Computed values

gas-phase dissociation SiMeF3⁺ → SiMeF2⁺ + F; ωB97M-V//ωB97X-D3(BJ) (remark: not checked against measurements); dissociation energy D_0 2.90 eV
the gas-phase dissociation WO2H(OiPr)⁺ → WO2(OiPr)⁺ + H; ωB97M-V//ωB97X-D3(BJ) (remark: not checked against measurements); dissociation energy D_0 1.62 eV
the gas-phase dissociation SnCp⁺ → Sn + Cp⁺; ωB97M-V//ωB97X-D3(BJ) (remark: not checked against measurements; an atom's spin-orbit lowering may be too small); dissociation energy D_0 5.55 eV
gas-phase dissociation SiCpCl2⁺ → SiCl2 + Cp⁺; ωB97M-V//ωB97X-D3(BJ) (remark: not checked against measurements); dissociation energy D_0 3.07 eV
loss of Cl⁻ from gaseous VCl₃I⁻ to give VCl₂I; ωB97M-V//ωB97X-D3(BJ) (remark: not checked against measurements; unsure, as CCSD(T) disagrees); dissociation energy D_0 3.60 eV
SiCl₃⁺ formation via neutral loss of OAc from SiCl₃(OAc)⁺ in the gas phase; ωB97M-V//ωB97X-D3(BJ) (remark: not checked against measurements); dissociation energy D_0 2.65 eV
gas-phase dissociation CF2=CH⁺ → C2HF⁺ + F, parent molecule: 2,2-difluorovinyl radical; ωB97M-V//ωB97X-D3(BJ) (remark: not checked against measurements; a ground state's spin is unsure); dissociation energy D_0 3.60 eV
the gas-phase dissociation MoCpH(CO)3⁺ → MoCpH(CO)2⁺ + CO; ωB97M-V//ωB97X-D3(BJ) (remark: not checked against measurements; far from the other functionals); dissociation energy D_0 1.67 eV